Compound  Space group  System  Method  Result
ZrTi2GeO8  Pm, no. 6  neutral oxygen vacancy (V_O) (site 4 of 8), 24-atom cell, from the pure elements  DFT-PBE  defect formation enthalpy ΔHf 3.05 eV
MgZnO2  Pm, no. 6  tin-on-magnesium substitution (Sn_Mg) (site 3 of 3), 1 in 6  DFT-r2SCAN  substitution energy 4.64 eV
Ga3AlN4  P3m1, no. 156  carbon-on-nitrogen substitution (C_N) (site 1 of 4), 1 in 16  DFT (LDA)  length of lattice vector a 3.145 Å; unit-cell edge length c 10.27 Å; average of the 4 shortest interatomic distances from the doping site 1.944 Å; per-atom volume change ΔV/V0 0.973 %
CsCl-type LuAg  -  nickel-on-silver substitution (Ni_Ag), 1 in 16  DFT-PBE  length of lattice vector a 3.544 Å; average of the 8 shortest interatomic distances from the doping site 2.965 Å; per-atom volume change ΔV/V0 -1.272 %
calcium fluoride (CaF2)  Pnma, no. 62  (001) facet, 10.4 Å film  DFT (LDA)  EA 1.44 eV
InGa5N6  P3m1  O substituting for N (site 1 of 6), 1 in 18  MACE-MPA-0 (machine-learned potential)  substitution energy -2.01 eV
Cr3Fe3Ir2  P-6m2, no. 187  platinum-on-iron substitution (Pt_Fe), 1 in 9  DFT (LDA)  electronic DOS in a window of about ±0.4 eV centered on the Fermi energy 1.020 states/eV per atom
TlBiF4  P-421m  -  DFT-PBE  average electron effective mass 0.88 mₑ